We ran LDA on Y4Hf2TiSnO14 [C2/m] (remark: doubtful: it includes the strain energy of another functional's geometry) and found that its energy of mixing from Y4Ti3SnO14 and Y4Hf3SnO14 in the R-3m structure is 1.593 meV/atom.